First-principles data

ωB97M-V/C-PCM//B3LYP-D4 predicts that the aqueous cleavage of the Si-O bond of Si(OH)3-OPO(OH)2 (a cluster model of phosphosilicate glass) by HF2⁻ with NH4⁺ (3 further explicit waters, etchant at 1 mol/L, its parts already together, associative path) (remark: this method missed its lab check) has a ΔG of the reactant complex vs. separated reactants (25 °C) of -20.2 kJ/mol, a first transition-state Gibbs energy referenced to infinitely separated reactants (silicon–fluorine bond formation and 2 hydrogen transfers, 25 °C) of 15.1 kJ/mol, a ΔG_IM relative to the sum of the isolated reactants (adduct intermediate, T = 25 °C) of -27.2 kJ/mol, a relative Gibbs energy of TS2 (Si-O cleavage and H transfer, 25 °C, separated reactants = 0) of -12.4 kJ/mol and a G_rel of the product complex (25 °C, reference: infinitely separated reactants) of -34.8 kJ/mol. ωB97M-V/SMD//B3LYP-D4 gives aqueous acid attack by H3O⁺ on cluster-modeled SiGe (Ge(OH)3-SiH3) with hydrolytic Ge-Si bond rupture (with 3 extra water molecules treated explicitly, 1 mol L⁻¹ etchant, via a dissociative pathway) (remark: this method missed its lab check; probably too high, as the hydronium must stay beside the bond) a ΔG of the reactant complex vs. separated reactants (25 °C) of 19.8 kJ/mol, a ΔG_TS1 vs. separate reactants (Ge-Si breaking, H transfer, 25 °C) of 231.9 kJ/mol, a ΔG(separated reactants → intermediate) for bond cleavage without replacement at 25 °C of 166.3 kJ/mol and a G_rel of the product complex (25 °C, reference: infinitely separated reactants) of 21.2 kJ/mol. PBE0-D3(BJ)/SMD//B3LYP-D4 gives the aqueous cleavage of the Si-C bond of SiF3-CH=CH2 (a cluster model of a low-k film, as made or after a plasma) by F⁻ (with 3 extra explicit water molecules and 1 M etchant, via an associative route) (remark: this method missed its lab check) a ΔG of the reactant complex vs. separated reactants (25 °C) of 33.3 kJ/mol, a Gibbs free energy of the first intermediate (adduct) relative to the separated reactants at 25 °C of -7.2 kJ/mol, a Gibbs free energy of TS2 (Si–O bond formation) relative to the separated reactants at 25 °C of 18.4 kJ/mol, a Gibbs free energy of the second intermediate (adduct) relative to the separated reactants at 25 °C of 15.4 kJ/mol, a G_rel(TS3) referenced to separated reactants, Si-C bond cleavage plus H transfer, 25 °C of 98.9 kJ/mol and a G_rel of the product complex (25 °C, reference: infinitely separated reactants) of -100.0 kJ/mol. ωB97M-V/SMD//B3LYP-D4 gives the aqueous cleavage of the Si-O bond of Si(CH3)2-O in the ring Si(CH3)2O(SiH2O)3 (a cluster model of a low-k organosilicate) by water (helped by H3PO4) (with 3 extra water molecules treated explicitly, 1 mol L⁻¹ etchant, direct pathway involving no adduct) (remark: this method missed its lab check) a ΔG of the reactant complex vs. separated reactants (25 °C) of 22.7 kJ/mol, an activation free energy with respect to the isolated reactants at 25 °C (Si–O scission with new Si–O bond formation and 2 H transfers) of 104.3 kJ/mol and a G_rel of the product complex (25 °C, reference: infinitely separated reactants) of 32.9 kJ/mol. r2SCAN-D4/SMD//B3LYP-D4 predicts that the aqueous cleavage of the Si-O bond of SiF3-OAl(OH)3⁻ (a cluster model of a silicate of Al) by HF with H3O⁺ (3 additional explicit water molecules, 1 M preassociated etchant, associative pathway) (remark: this method missed its lab check; includes the metal's uptake of water; the metal may hold too few waters; forms with a further bridge, which can be much lower, were left out) has a ΔG of the reactant complex vs. separated reactants (25 °C) of -45.1 kJ/mol, a Gibbs free energy of the first transition state (Si-F bond formation) relative to the separated reactants at 25 °C of -27.6 kJ/mol, a Gibbs free energy of the first intermediate (adduct) relative to the separated reactants at 25 °C of -48.9 kJ/mol, a Gibbs free energy of the second transition state (H transfer) relative to the separated reactants at 25 °C of -35.2 kJ/mol, a Gibbs free energy of the second intermediate (adduct) relative to the separated reactants at 25 °C of -38.6 kJ/mol and a free energy of the Si–O bond-forming transition state TS3 relative to the isolated reactants at 25 °C of -20.1 kJ/mol. LC-ωPBE-D3(BJ)/SMD//B3LYP-D4 predicts that the oxidation of the Si-Si bond in the silicon cluster model SiH(SiH3)2-SiH3 by H2O2 in aqueous solution (2 more waters included explicitly, 1 mol dm⁻³ etchant, oxidation proceeds stepwise) (remark: this method missed its lab check) has a ΔG of the reactant complex vs. separated reactants (25 °C) of 27.5 kJ/mol, a Gibbs free energy of the first transition state (Si-O bond formation) relative to the separated reactants at 25 °C of 129.0 kJ/mol, a relative Gibbs energy of the intermediate (bond unbroken, 25 °C, separated reactants = 0) of 120.0 kJ/mol, a free energy of the second transition state (Si–O bond forming, Si–Si and O–O bonds breaking, hydrogen transfer) with respect to the isolated reactants at 25 °C of 147.9 kJ/mol and a G_rel of the product complex (25 °C, reference: infinitely separated reactants) of -446.4 kJ/mol. ωB97M-V/SMD//B3LYP-D4 gives the aqueous oxidation of the Si-Si bond of SiH(NH2)2-SiH3 (a cluster model of silicon-rich nitride) by H2O2 (3 more waters included explicitly, 1 mol dm⁻³ etchant, oxidation proceeds stepwise) (remark: this method missed its lab check) a ΔG of the reactant complex vs. separated reactants (25 °C) of 22.3 kJ/mol, a ΔG_IM relative to the sum of the isolated reactants (adduct intermediate, T = 25 °C) of -11.6 kJ/mol, a free energy of the second transition state (Si–O bond forming, Si–Si and O–O bonds breaking, hydrogen transfer) with respect to the isolated reactants at 25 °C of 26.3 kJ/mol and a G_rel of the product complex (25 °C, reference: infinitely separated reactants) of -565.9 kJ/mol. PBE0-D3(BJ)/SMD//B3LYP-D4 predicts that the GeH3-SiH3 + OH⁻ + N(CH3)4⁺ reaction (aqueous, Ge-Si cleavage, SiGe cluster model) (direct reaction with 1 M pre-associated etchant without forming an adduct, 3 extra explicit solvent waters) (remark: this method missed its lab check) has a ΔG of the reactant complex vs. separated reactants (25 °C) of 24.7 kJ/mol, a free energy of TS1 (forming Ge-O, breaking Ge-Si) relative to isolated reactants at 25 °C of 104.7 kJ/mol, a G(intermediate) − G(separated reactants) at 25 °C (bond broken, new group on the center) of 96.6 kJ/mol, a Gibbs free energy of the second transition state (H transfer) relative to the separated reactants at 25 °C of 104.5 kJ/mol and a G_rel of the product complex (25 °C, reference: infinitely separated reactants) of 27.8 kJ/mol. ωB97M-V/SMD//B3LYP-D4 predicts that the oxidation of the Si-Si bond in the silicon cluster model SiH2(OH)-SiH3 by H2SO5 in aqueous solution (1 mol dm⁻³ preassociated etchant, 3 further water molecules treated explicitly, oxidation in more than one elementary step) (remark: this method missed its lab check) has a ΔG of the reactant complex vs. separated reactants (25 °C) of 17.9 kJ/mol, a first transition-state free energy with respect to infinitely separated reactants (silicon–oxygen bond formation and hydrogen transfer, 25 °C) of 64.0 kJ/mol, a ΔG_IM relative to the sum of the isolated reactants (adduct intermediate, T = 25 °C) of 45.2 kJ/mol, a Gibbs energy at 25 °C of the 2nd TS (forming bond Si–O, breaking bonds Si–Si and O–O, 2 hydrogen transfers) minus that of the separated reactants of 86.8 kJ/mol and a G_rel of the product complex (25 °C, reference: infinitely separated reactants) of -522.4 kJ/mol. r2SCAN-D4/SMD//B3LYP-D4 predicts that the aqueous oxidation of the Si-H bond of SiH(CH3)2-H (a cluster model of hydrogen-rich SiC or SiCO) by peracetic acid (3 additional explicit water molecules, 1 M etchant, single-step oxidation) (remark: this method missed its lab check) has a ΔG of the reactant complex vs. separated reactants (25 °C) of 22.5 kJ/mol, a transition-state free energy at 25 °C referenced to infinitely separated reactants (Si–O and H–O bonds formed, Si–H and O–O bonds broken, 2 H transferred) of 72.8 kJ/mol and a G_rel of the product complex (25 °C, reference: infinitely separated reactants) of -409.2 kJ/mol. DLPNO-CCSD(T)/CBS//B3LYP-D4 plus ωB97M-V/SMD solvation predicts that the aqueous cleavage of the Si-O bond of Si(OH)2F-OSi(OH)3 (a cluster model of SiO2) by water (no further explicit waters, etchant at 1 mol/L, associative path) (remark: this method missed its lab check) has a ΔG of the reactant complex vs. separated reactants (25 °C) of 5.2 kJ/mol, a Gibbs free energy of the first transition state (Si-O bond formation) relative to the separated reactants at 25 °C of 47.3 kJ/mol, a ΔG_IM relative to the sum of the isolated reactants (adduct intermediate, T = 25 °C) of 43.5 kJ/mol, a relative Gibbs energy of TS2 (Si-O cleavage and H transfer, 25 °C, separated reactants = 0) of 135.1 kJ/mol and a G_rel of the product complex (25 °C, reference: infinitely separated reactants) of 33.3 kJ/mol. LC-ωPBE-D3(BJ)/SMD//B3LYP-D4 predicts that Hf–O bond cleavage in Hf(OH)3-OHf(OH)3 (a cluster model of HfO2) by OH⁻ in aqueous solution (hydrolysis in 1 M etchant with 4 extra explicit solvent waters) (remark: this method missed its lab check; includes the metal's uptake of water; the metal may hold too few waters; forms with a further bridge, which can be much lower, were left out) has a ΔG of the reactant complex vs. separated reactants (25 °C) of -152.2 kJ/mol, a Gibbs free energy of activation for Hf–O bond cleavage at 25 °C relative to the separated reactants of -93.7 kJ/mol and a G_rel of the product complex (25 °C, reference: infinitely separated reactants) of -131.9 kJ/mol. ωB97M-V/SMD//B3LYP-D4 predicts that the aqueous cleavage of the Si-C bond of SiF3-CH2SiH3 (a cluster model of SiC or SiCO) by OH⁻ with N(CH3)4⁺ (3 additional explicit water molecules, 1 M preassociated etchant, associative pathway) (remark: this method missed its lab check) has a ΔG of the reactant complex vs. separated reactants (25 °C) of 22.2 kJ/mol, a ΔG_IM relative to the sum of the isolated reactants (adduct intermediate, T = 25 °C) of -63.1 kJ/mol, a second-transition-state Gibbs free energy relative to the reactant asymptote, Si-O forms, Si-C breaks and H transfer, 25 °C of 77.4 kJ/mol and a G_rel of the product complex (25 °C, reference: infinitely separated reactants) of -151.6 kJ/mol. r2SCAN-D4/SMD//B3LYP-D4 gives aqueous Si–N bond breaking in Si(NH2)(OH)2–NH2 (model cluster for silicon nitride) by the HO2⁻ ion without breaking its O–O bond (with 3 extra explicit water molecules and 1 M etchant, via an associative route) (remark: this method missed its lab check) a ΔG of the reactant complex vs. separated reactants (25 °C) of -0.8 kJ/mol, a Gibbs free energy of the first transition state (Si-O bond formation) relative to the separated reactants at 25 °C of 25.7 kJ/mol, a Gibbs free energy of the first intermediate (adduct) relative to the separated reactants at 25 °C of 12.0 kJ/mol, a TS2 free energy vs. free reactants (2 H transfers, 25 °C) of 19.7 kJ/mol, a Gibbs free energy of the second intermediate (adduct) relative to the separated reactants at 25 °C of -10.5 kJ/mol and a free energy of the third transition state (Si-N bond breaking) with respect to the isolated reactants at 25 °C of 1.7 kJ/mol. PBE0-D3(BJ)/SMD//B3LYP-D4 predicts that the aqueous cleavage of the Sn-O bond of SnF3-OSn(OH)3 (a cluster model of SnO2) by F⁻ (3 further explicit waters, etchant at 1 mol/L, a path on which the metal first binds the new group) (remark: this method missed its lab check; includes the metal's uptake of water; the metal may hold too few waters; forms with a further bridge, which can be much lower, were left out) has a ΔG of the reactant complex vs. separated reactants (25 °C) of -146.3 kJ/mol, a first transition-state free energy with respect to infinitely separated reactants (tin–fluorine bond formation and hydrogen transfer, 25 °C) of -103.9 kJ/mol, a Gibbs free energy of the intermediate (bond intact, new non-water ligand on the metal) relative to the separated reactants at 25 °C of -181.3 kJ/mol and a G_rel of the product complex (25 °C, reference: infinitely separated reactants) of -151.1 kJ/mol. r2SCAN-D4/SMD//B3LYP-D4 gives the aqueous cleavage of the Si-N bond of Si(NH2)2(OH)-N(SiH3)2 (a cluster model of silicon nitride) by H2PO4⁻ (3 further explicit waters, etchant at 1 mol/L, associative path) (remark: this method missed its lab check) a ΔG of the reactant complex vs. separated reactants (25 °C) of -6.4 kJ/mol, a Gibbs free energy of the first transition state (Si-O bond formation) relative to the separated reactants at 25 °C of 27.1 kJ/mol, a Gibbs free energy of the first intermediate (adduct) relative to the separated reactants at 25 °C of 20.4 kJ/mol, a Gibbs free energy of the second transition state (H transfer) relative to the separated reactants at 25 °C of 17.4 kJ/mol, a Gibbs free energy of the second intermediate (adduct) relative to the separated reactants at 25 °C of -21.8 kJ/mol and a relative Gibbs energy of the third transition state (hydrogen transfer, 25 °C, separated reactants = 0) of -1.6 kJ/mol.